{"formula": "TaTiN2", "sg": "P31m", "xc": "SevenNet-0 (machine-learned potential)", "volume [A^3/atom]": 11.1}
{"formula": "RbMgAuTe2", "sg": "Cmme", "xc": "HSE06", "theoretical bandgap [eV]": 2.83}